| Compound | Symmetry | Case | Method | Remark | Result |
|---|---|---|---|---|---|
| Rh2Pt5 | C2/m | +2% uniaxial strain along [100] | DFT-PBEsol | - | volume 14.7 Å³/atom |
| tetragonal FePt4Ni4 | I4/mmm, No. 139 | - | DFT-r2SCAN | - | net moment 0.88 μB/atom |
| triclinic AgCd2AlSe4 | P1, No. 1 | P1 order with 54% unlike pairs | HSEsol | - | theoretical band gap 0.71 eV |
| trigonal Ba2CoZnO2S2 | P3m1, No. 156 | on the lattice of Sr2CoZnO2S2 | WC | - | theoretical band gap 0.00 eV |
| rhombohedral Sr8CuN4 | R-3m, No. 166 | - | PET-OMAD-S (machine-learned potential) | - | energy of formation -0.52 eV/atom |
| rhombohedral Ag3Co3Al | R3m, No. 160 | - | SevenNet-l3i5 (machine-learned potential) | - | energy of formation 0.18 eV/atom |
| monoclinic Li2Ga2S3Te | C2, No. 5 | - | DFT-PBEsol | - | bulk modulus 41 GPa |
| trigonal Ca3Al3Sn2NbO14 | P321, No. 150 | - | DFT-HSE06 | - | volume 12.8 Å³/atom |
| RuPd3Pt2Si3 | Amm2 | - | DFT-HSE06 | - | energy of formation -0.78 eV/atom |
| tetragonal YHf4Co5 | P4/mmm, No. 123 | - | DFT (LDA) | doubtful: it includes the strain energy of another functional's geometry | energy of formation -0.38 eV/atom |
| trigonal Mo2VSe2Te4 | P3m1, No. 156 | +2% biaxial strain in the (0001) plane | ωB97X | - | largest spin moment on one atom 1.338 μB |
| HfTaW6S12Se4 | Imm2 | - | DFT-r2SCAN | - | density of states within about 0.4 eV of the Fermi level 0.163 states/eV per atom |
| monoclinic C10Br8N2 | P21/c, No. 14 | at 1 GPa | r2SCAN+D3(BJ)-ATM | - | mean electron mass 2.10 m_e |
| Mg5SSe4 | Immm | - | MS2 | - | volume 19.7 Å³/atom |
| rhombohedral Ge2STe | R3m, No. 160 | -0.75% biaxial strain in the (0001) plane | optB88-vdW | without LO-TO splitting | top optical phonon 226 cm-1 |
| tetragonal barium iron tantalate (Ba2FeTaO6) | P4/mmm, No. 123 | +1.6% biaxial strain in the (001) plane | DFT-r2SCAN | not the ground state | density of states within about 0.2 eV of the Fermi level 0.129 states/eV per atom; spin polarisation near the Fermi level -65.74 %; largest spin moment on one atom 4.073 μB; energy relative to the unstrained cell 5.905 meV/atom; mean in-plane stress, positive in tension 4.496 GPa |